First-principles data

Compound	Space group	Theory	ΔEf [eV per atom]	experiment
Sr2GaTaO6 (strontium gallium tantalate)	I4/m	DFT (r2SCAN)	-3.1	-
Co3Ni2Ga	C2/m	DFT (r2SCAN)	-0.1	-
Hf7Zr8WO32	I-42m	DFT (r2SCAN)	-3.6	-
Nb5Bi2	I4/mmm	DFT (r2SCAN)	0.0	-
Hf2Bi	C2/m	DFT (r2SCAN)	-0.2	-
CsGdO2	R-3m	hybrid DFT (HSE06)	-2.6	-
Mg3In28CrN32	P3m1	DFT (r2SCAN)	-0.2	-
YScS3	Cmcm	DFT (r2SCAN)	-2.3	-
CsLi2TaSi4O12	C2	DFT (r2SCAN)	-2.9	-
beta-zinc diphosphide	P21/c	DFT (r2SCAN)	-0.3	ZnP2 (phase not stated): formation enthalpy = -24.3 kcal/mol (298 K)
ordered In0.5Al0.5Cl2	Pnma	HSEsol	-1.4	-
ordered Sn0.1Si0.9	I-4	DFT (r2SCAN)	0.0	-
CsZr12Si12Te7Se5I	Amm2	DFT (r2SCAN)	-1.0	-
HfTaN2	P4/mmm	DFT (r2SCAN)	-1.4	-
Na5AgGe2Se7	C2/c	HSEsol	-0.8	-
Ni2MnO3	Fm-3m	hybrid DFT (HSE06)	-1.6	-